Simulation summary

Calculations on monoclinic ordered MoSe₁.₂₅S₀.₇₅ (Cm, No. 8) (uniaxial strain ε = -1% along [010]) with GFN1-xTB (tight binding) yield an atomic volume of 19 Å³/atom.
With PET-OMat-S (machine-learned potential), we obtain for HfVO4 (I-4m2) (-3% biaxial strain in the (001) plane) an atomic volume of 13 Å³/atom.